* tetragonal Nd2MoO6 in I41/acd, tetragonal: r2SCAN mean Bader effective charge Q_B of Nd 2.23 e, mean Bader effective charge Q_B of Mo 2.76 e, mean Bader effective charge Q_B of O -1.20 e
* tetragonal iron thioaluminate (FeAl2S4) in I-4, tetragonal: r2SCAN splitting between the top valence band and the next same-spin band 1.13 eV
* orthorhombic CaSn2O4 in Imma, orthorhombic, 119Sn Mössbauer spectrum: r2SCAN ⟨δ⟩ relative to CaSnO3 or SnO2 1.76 mm/s
* BaH2Br4 in Fdd2: r2SCAN+rVV10 NN H–Br separation 1.57 angstrom, NN Ba–Br separation 3.22 angstrom